compound, space group, method, bulk modulus [GPa]
IrF4, Fdd2, r²SCAN, 42